First-principles data

[PBEsol on HSE06 geometries] 4H-SiC (P63mc), Ru on Si's site, 4H polytype, charge -1, spin 1/2, on the hexagonal site of Si, about Cs symmetry, nucleus: C with 3 Si at 1.85 to 1.87 Å and 1 Ru at 2.00 Å, 2.0 Å from the atom with the most spin, mean of 2 alike: isotropic ¹³C hyperfine coupling a = -5.02 MHz, axial ¹³C hyperfine coupling b (A∥ = a + 2b) = 3.45 MHz, net spin on the atom (in its Voronoi cell) = 0.043 electrons